Simulation summary

HSE06 predicts that ordered InP0.5As0.5 in P3m1 has a calculated smallest direct gap of 0.603 eV.
N12-SX gives As2Ba2Mg2O in P6_3/mmc a calculated smallest direct gap of 2.050 eV.